Computed values

Within RPBE//rev-vdW-DF2, the reaction HCOOH* → HCO* + OH* on Ru(0001) precovered with 1.9 (Cp) per nm² (slab cell with a surface area of 1.59 nm²) (remark: a reactant or product has no intact minimum; the clean surface's cell may differ in width) is found to have an E_TS(covered) − E_TS(clean), both relative to the gas phase of 0.10 eV.

HCOOH* → HCO* + OH* on Mo(110) precovered with 10.7 O atoms/nm² (slab cell with a surface area of 1.12 nm²) was studied in optB88-vdW//rev-vdW-DF2 (remark: not checked against measurements; the layer rearranges into a lower form than its reference; the layer has a lower arrangement that the search missed), where its energy of reaction with all species adsorbed separately equals -1.40 eV.

gaseous CrO2Cl(NH2) (name: amidochlorodioxochromium) was studied in binary-encounter-Bethe (BEB) theory on Hartree-Fock orbitals with an ωB97M-V threshold (remark: not checked against measurements; its ionization threshold is unsure; Hartree-Fock's electronic state may differ from DFT's), where its peak value of the total electron ionisation cross-section Q_ion equals 10.4 Å² and its electron ionization (EI) cross-section peak energy equals 90 eV.

Within transition-state theory on ωB97M(2)//PBE0-D3(BJ) with Lindemann falloff, the gas-phase reaction SiH4 → SiH2 + H2 (remark: the same calculation in ωB97M-V missed its lab check on main-group rates) is found to have a log10 of the rate coefficient in s⁻¹ at 300 °C with N2 as bath gas at 100 Pa of -10.2.

Within r2SCAN+rVV10, SiMe2(NMe2)2 adsorbed on fluorinated β-Ga2O3(010), with 2.9 terminal F and 8.7 bridging F per nm² (molecularly adsorbed at 0.73 per nm²) (remark: the surface is metastable, as it has a lower form) is found to have a surface distortion energy of 1.52 eV, an adsorbate distortion energy of 1.63 eV, an interaction energy between the deformed adsorbate and the deformed surface of -5.62 eV and an E_c^nl contribution to E_ads of -0.79 eV.

Within PBEsol, the clean TiN(100) surface with an adsorbed Pt_4 cluster (lowest-lying isomer found, unreacted with the support) (remark: the same calculation in r2SCAN+rVV10 missed its lab check; a larger cell may hold a lower, longer shape) is found to have an energy gain per atom on clustering of isolated adatoms (positive if clustering is favorable) of 0.95 eV, a dissociation energy for loss of one atom as an isolated adatom of 1.33 eV, an energy per atom relative to the bulk metal of 1.14 eV and an energy cost of dividing into two surface-bound clusters with 2 and 2 atoms of 2.26 eV.

Within transition-state theory on rev-vdW-DF2//r2SCAN+rVV10, tris(dimethylamino)silane adsorbed on OH-terminated amorphous SiO2 (4.1 OH nm⁻²) (1.45 nm² supercell, gas pressure 10 Pa) (remark: not checked against measurements; one patch of a glass that a learned potential made; the slab has a lower form) is found to have a lg θ_eq for molecular adsorption at 250 °C, with no reactions considered of -5.1.

Within B2GP-PLYP-D3(BJ)//ωB97X-D3(BJ), the gas-phase dissociative electron attachment e⁻ + WFCl → WF⁻ + Cl (remark: not checked against measurements; a ground state's spin is unsure) is found to have a thermodynamic energy threshold E_thr at 0 K of 3.76 eV.

Within HSE06 on r2SCAN+rVV10 geometries, polar o-ZrO2 with 6.25% of the cations replaced by Gd and 1.56% of the O sites left vacant as compensation ((001) film, 0% biaxial strain, one Zr30Gd2O63 SQS, lowest-barrier unconstrained switching path found, 32 f.u.) (remark: not checked against measurements) is found to have a transition-state energy for polarization switching, relative to the initial polar state of 17.9 meV per formula unit.

the Σ11(77-1)/(-5-57)[1-10] asymmetric tilt GB in fcc Ag was studied in RPBE (remark: not checked against measurements; a lower structure may exist; the work of separation may be too high; may not be converged; may depend on the cell's size), where its work of separation equals 0.94 J m⁻².

CH3CCH on the Hf/N-terminated (100) surface of HfN was studied in detailed balance with unit sticking on optB88-vdW//rev-vdW-DF2 (remark: the same calculation in rev-vdW-DF2 missed its lab check on binding energies; the program warned about an electronic state), where its log10(k_d/s⁻¹) for desorption at 200 °C equals -2.5, its log10(k_d/s⁻¹) for desorption at 300 °C equals 0.8 and its log10(k_d/s⁻¹) for desorption at 400 °C equals 3.1.

Within B2GP-PLYP-D3(BJ)//ωB97X-D3(BJ), dissociative attachment (e + Co(SiH3) → SiH3⁻ + Co, gas phase) (remark: not checked against measurements) is found to have a thermodynamic energy threshold E_thr at 0 K of 1.26 eV.

A Zn atom (bonded to 4 O; 2.35 Å from the defect) at interstitial H (charge -1; as a hydroxyl; nearest metals Ga at 2.3 Å, Zn at 2.3 Å, In at 2.6 Å, Ga at 2.8 Å and Ga at 3.0 Å) in amorphous indium gallium zinc oxide with an atomic ratio of In:Ga:Zn = 1:2:1 was studied in LAK on r2SCAN geometries (remark: such values missed their lab check; a learned potential made the glass; it may ionize in a larger cell; metals trap two of the electrons, and in HSE06 such forms are almost never as stable as charge +1), where its zinc-67 quadrupolar coupling C_Q equals -18.4 MHz.

Within LAK on r2SCAN geometries, an O atom (bonded to 3 In and 1 Zn; 3.10 Å from the defect) at an O vacancy (charge 0; the missing O was bonded to 2 In, 1 Ga and 1 Zn; nearest metals Zn at 1.5 Å, In at 1.9 Å, Ga at 2.5 Å, In at 2.6 Å and Zn at 3.1 Å) in amorphous indium gallium zinc oxide with an atomic ratio of In:Ga:Zn = 2:1:2 (remark: such values missed their lab check; a learned potential made the glass) is found to have a ¹⁷O quadrupole coupling C_Q (eQV_zz/h) of 2.34 MHz.

Within transition-state theory on r2SCAN+rVV10, PCl3 adsorbed on amorphous Si2N2O with 1.7 NH2, 3.4 OH and 3.4 NH per nm² (1.18 nm² cell, gas at 10 Pa) (remark: not checked against measurements; one patch of a glass that a learned potential made; the slab has a lower form) is found to have a lg θ_eq for molecular adsorption at 250 °C, with no reactions considered of -7.7.

Within r2SCAN-D4//rev-vdW-DF2, solid Mo(C10H16Si)(CO)3 (C10H16Si has SMILES Cc1ccc([Si](C)(C)C)cc1) (molecular crystal, sp. gr. P21/c, Z(primitive) = 4, assumed isotypic with the Cr analogue) (remark: the same calculation in rev-vdW-DF2 missed its lab check on differences between like compounds) is found to have a sublimation energy at 0 K without ZPE of 115.1 kJ mol⁻¹, an enthalpy of sublimation at 298 K, estimated as the static sublimation energy minus 2RT of 110.1 kJ mol⁻¹ and a D4 contribution to ΔE_sub (static) of 64.5 kJ mol⁻¹.

Within RPBE//rev-vdW-DF2, the dissociation of adsorbed cyclo[CH(SiH)CHCHCHCH] into adsorbed Cp and SiH on the Si-terminated (10-11) surface of hexagonal MoSi2 (remark: not checked against measurements) is found to have an energy of reaction with all species adsorbed separately of 0.15 eV.

Within ωB97X-D3(BJ), the gas-phase protolysis BCl3 + H2O2 → BCl2OOH + HCl is found to have a reacting B-Cl bond length in reactant 1 of 1.74 Å, a MBO(B–Cl) for the reacting bond in the first reactant of 1.33, a Hirshfeld charge of B in the first reactant of 0.16 e, a bond distance d(H–O) (reactant 2, reacting bond) of 0.97 Å and a Mayer bond order (MBO) of the reactive H–O bond in the second reactant of 0.98.

Within PBE0-D3(BJ), the gas-phase reaction W(tBu)Cl5 → WCl5 + tBu is found to have a R(W-C_LG) in the reactant, LG = leaving group of 2.220 Å, a total Wiberg-Mayer bond order to the leaving ligand of 0.76, a k_rel (relaxed force constant) of the bond undergoing dissociation of 135 N/m, a net charge on the dissociating ligand in the undissociated reactant from Bader analysis of -0.08 e and a non-ZPE-corrected dissociation energy to fragments in their unrelaxed geometries of 212 kJ mol⁻¹.

Within optB88-vdW//rev-vdW-DF2, transfer of one Cl atom from adsorbed cyclo[CH(SiCl2)CHCHCHCH] to the surface, giving cyclo[CH(SiCl)CHCHCHCH]*, on the silicon-terminated (10-12) facet of TaSi2 (remark: not checked against measurements) is found to have an energy of reaction with all species adsorbed separately of -0.11 eV.

one N2 molecule on free-standing monolayer 1H-MoS2 with one Mo vacancy was studied in r2SCAN+rVV10 (remark: r2SCAN+rVV10 missed its lab check on the few such cases measured; the gas bonds to the opening on its way, and may stay there), where its transition-state energy E_TS for crossing the membrane, relative to the free gas equals 3.38 eV and its energy difference between the permeation transition state and the physisorbed state equals 3.48 eV.

A Se-for-N substitution (Se_N) in beta-Si3N4 (N site (3 × Si, 1.73–1.74 Å), q = -3) was studied in r2SCAN (remark: such values missed their lab check; the frozen core may make Si's shifts 10 to 20% too large), where its initial-state Si 2p BE shift vs. pristine bulk (one atom, 1.4 Å from defect center) equals -1.80 eV, its initial-state Si 2p BE shift vs. the perfect crystal (avg. of 2 atoms, 2.1 Å from defect center) equals -2.30 eV, its initial-state Si 2p BE shift vs. pristine bulk (one atom, 2.5 Å from defect center) equals -1.33 eV and its initial-state Si 2p BE shift vs. pristine bulk (one atom, 3.9 Å from defect center) equals -1.02 eV.

substitutional F at the O site in a-InGaZnO with In:Ga:Zn = 2:3:1 (O site, defect-free cell: d(O–Ga) = 1.91 Å, d(O–Zn) = 1.95, 1.98 Å, d(O–In) = 2.20 Å) was studied in HISS (remark: a learned potential made the glass; not checked against measurements; one site in one model; a lower form of another sort isn't counted), where its reaction energy ΔE for V_O (charge 0) + ½F2 → filled site (charge +1) with E_F at the conduction band minimum (negative if favourable) equals -3.03 eV and its reaction energy ΔE for V_O (charge +2) + ½F2 → filled site (charge +1) with E_F at the conduction band minimum (negative if favourable) equals -5.17 eV.

Within r2SCAN+rVV10, Mo(C6H6)2 adsorbed on hydroxylated monoclinic ZrO2(-111), with 4.5 bridging OH per nm² (coverage 0.75 per nm², intact) is found to have a surface distortion energy of 0.12 eV, an adsorbate distortion energy of 0.04 eV, an interaction energy between the deformed adsorbate and the deformed surface of -1.08 eV and an E_c^nl contribution to E_ads of -0.55 eV.